With r2SCAN+U, we obtain for Mg4VO5 (space group C2/m, #12) a mean free path at which the normalized cumulative κ_ph reaches 0.5 at 300 K in r²SCAN+U BTE calculations of 47.3 nm, a four-phonon scattering fraction for heat-carrying modes at 300 K from the Boltzmann transport equation with r2SCAN+U of 6.3 % and a relative increase in r²SCAN+U κ_ph at T = 300 K with isotope scattering switched off of 6.2 %. With r2SCAN+U, we obtain for Mg4MnO5 (space group R-3m, #166) a mean free path at which the normalized cumulative κ_ph reaches 0.5 at 300 K in r²SCAN+U BTE calculations of 11.7 nm and a four-phonon scattering fraction for heat-carrying modes at 300 K from the Boltzmann transport equation with r2SCAN+U of 10.1 %. Calculations on KNaNi2O4 (space group C2/m) with r2SCAN+U yield a mean free path at which the normalized cumulative κ_ph reaches 0.5 at 300 K in r²SCAN+U BTE calculations of 15.0 nm and a four-phonon scattering fraction for heat-carrying modes at 300 K from the Boltzmann transport equation with r2SCAN+U of 8.0 %. With r2SCAN+U, we obtain for MgVSiO4 (space group Imma, #74) a mean free path at which the normalized cumulative κ_ph reaches 0.5 at 300 K in r²SCAN+U BTE calculations of 65.6 nm and a four-phonon scattering fraction for heat-carrying modes at 300 K from the Boltzmann transport equation with r2SCAN+U of 3.0 %. With r2SCAN+U, we obtain for KFePtO4 (space group Pnma, #62) a mean free path at which the normalized cumulative κ_ph reaches 0.5 at 300 K in r²SCAN+U BTE calculations of 23.4 nm and a four-phonon scattering fraction for heat-carrying modes at 300 K from the Boltzmann transport equation with r2SCAN+U of 7.7 %. With r2SCAN+U, we obtain for Mg3VO4 (space group P2/c, #13) a mean free path at which the normalized cumulative κ_ph reaches 0.5 at 300 K in r²SCAN+U BTE calculations of 43.8 nm and a four-phonon contribution to the total scattering of heat-carrying phonons at 300 K (r2SCAN+U) of 6 %. Calculations on Ba3Y2Cu2PtO10 (space group C2/m, #12) with r2SCAN+U yield a mean free path at which the normalized cumulative κ_ph reaches 0.5 at 300 K in r²SCAN+U BTE calculations of 28.0 nm and a four-phonon scattering fraction for heat-carrying modes at 300 K from the Boltzmann transport equation with r2SCAN+U of 7.7 %. With r2SCAN+U, we obtain for Cs3CuO3 (space group Pbca) a mean free path at which the normalized cumulative κ_ph reaches 0.5 at 300 K in r²SCAN+U BTE calculations of 4.5 nm and a four-phonon scattering fraction for heat-carrying modes at 300 K from the Boltzmann transport equation with r2SCAN+U of 15.0 %.